Simulation summary

r²SCAN gives C1 Ga1 V2 [P6₃/mmc] (ε_[112̄0] = +2.4%, uniaxial) (remark: without LO-TO splitting) a highest phonon wavenumber at q = 0 (without LO–TO splitting) of 703 cm⁻¹.
LDA gives Au5 Cr1 [P4/mmm] (remark: not the ground state) a mean density of states in a window of roughly ±0.2 eV centred on EF of 0.609 states/eV per atom, a spin polarization P close to the Fermi level of 37.22 % and a maximum local spin moment of 3.430 Bohr magnetons.
SevenNet-l3i5 (machine-learned potential) predicts that I1 K2 N3 [P4/mbm] has a second-order elastic constant C44 of 4.88 GPa, a ν_VRH of 0.302, a longitudinal sound velocity vl (polycrystalline) of 3.156 km s⁻¹, a transverse elastic wave velocity in the polycrystal of 1.681 km s⁻¹ and an elastic Debye temperature θD of 191.2 K.
AM05 gives LaNiO3 [Imma] (+1.5% shear strain between [010] and [001]) a mean density of states in a window of roughly ±0.2 eV centred on EF of 0.389 states/eV per atom.